Within r²SCAN, Hf5ZrCo2 (space group Cm) is found to have a mean distance from Zr to its 2 nearest neighbours of 2.560 Å and a mean distance from Hf to its 2 nearest neighbours of 2.568 Å.